Calculated properties

1. SiCl3 (space group R-3, rhombohedral), +0.75% shear strain between [1-100] and [11-20]: HSE06+D3 computed band gap 6.40 eV